Computed values

Within r2SCAN, a neutral Br vacancy (site 2 of 2) in NaLi2BiBr6 (R3) (40-atom cell) is found to have an average outward displacement of the defect's nearest neighbors of 0.121 Å and a maximum host-atom displacement Δr_max of 0.370 Å. Within r2SCAN, the Ag_Au⁰ defect in AgAuS4 (No. 13) (24 atoms/cell) is found to have an average outward displacement of the defect's nearest neighbors of 0.040 Å and a maximum host-atom displacement Δr_max of 0.043 Å. Within r2SCAN, the V_Zn⁰ defect (6-fold site) in Zn3Au9La (No. 2) (26 atoms/cell) is found to have an average outward displacement of the defect's nearest neighbors of -0.099 Å and a maximum host-atom displacement Δr_max of 0.152 Å. The Si_Sn⁰ defect in Sn2GeSiO8 (No. 10) (48 atoms/cell) was studied in PBEsol, where its average outward displacement of the defect's nearest neighbors equals -0.197 Å and its maximum host-atom displacement Δr_max equals 0.226 Å. The V_Co⁰ defect in Co2FeCr (No. 123) (32 atoms/cell) was studied in r2SCAN (remark: doubtful: the run may have ended in a false, metastable or unconverged electronic or spin state), where its average outward displacement of the defect's nearest neighbors equals -0.038 Å and its maximum host-atom displacement Δr_max equals 0.396 Å. Within r2SCAN, a neutral Pt vacancy in Y2PtAl6Ge4 (R-3m) (52-atom cell) is found to have an average outward displacement of the defect's nearest neighbors of -0.090 Å and a maximum host-atom displacement Δr_max of 0.269 Å. Within r2SCAN, the V_N⁰ defect in AlGaNP (No. 156) (36 atoms/cell) is found to have an average outward displacement of the defect's nearest neighbors of 0.032 Å and a maximum host-atom displacement Δr_max of 0.435 Å. Within r2SCAN, a neutral Mo vacancy in Mo3Ni2N (P4132) (24-atom cell) is found to have an average outward displacement of the defect's nearest neighbors of -0.057 Å and a maximum host-atom displacement Δr_max of 0.093 Å. A neutral O vacancy (site 1 of 4) in RbAuS2O8 (P-1) (36-atom cell) was studied in HSE06, where its average outward displacement of the defect's nearest neighbors equals -0.470 Å and its maximum host-atom displacement Δr_max equals 1.394 Å. A neutral P vacancy (site 2 of 8) in In3Ga4AlP8 (Pm) (32-atom cell) was studied in r2SCAN, where its average outward displacement of the defect's nearest neighbors equals -0.003 Å and its maximum host-atom displacement Δr_max equals 0.533 Å. Within PBEsol, a neutral Fe vacancy (site 3 of 6) in Fe14CoGe (Cmmm) (32-atom cell) is found to have an average outward displacement of the defect's nearest neighbors of -0.065 Å and a maximum host-atom displacement Δr_max of 0.070 Å. Within r2SCAN, the V_Nb⁰ defect (site 6 of 6) in PtRuNb14 (No. 65) (32 atoms/cell) is found to have an average outward displacement of the defect's nearest neighbors of -0.031 Å and a maximum host-atom displacement Δr_max of 0.144 Å.